A neutral vacant Sr site (Va<sub>Sr</sub>) in Ba<sub>8</sub>SrAg<sub>6</sub> (R-3) (Sr-rich) was studied in DFT (r2SCAN), where its defect formation enthalpy ΔH<sub>f</sub> equals 0.7 eV.

Within DFT (r2SCAN), a neutral vacant Co site (Va<sub>Co</sub>) in Fe<sub>4</sub>CoAl<sub>5</sub> (P4/mmm) (Co-rich) is found to have a defect formation enthalpy ΔH<sub>f</sub> of 1.5 eV.

Within r2SCAN+rVV10, a neutral vacant Se site (Va<sub>Se</sub>) in K<sub>2</sub>GeSe<sub>4</sub> (P2<sub>1</sub>/c) (Se-rich) is found to have a defect formation enthalpy ΔH<sub>f</sub> of 0.5 eV.

Within DFT (r2SCAN), a neutral vacant Se site (Va<sub>Se</sub>) in Tl<sub>3</sub>ScSe<sub>3</sub> (P2<sub>1</sub>/m) (Se-rich) is found to have a defect formation enthalpy ΔH<sub>f</sub> of 2.5 eV.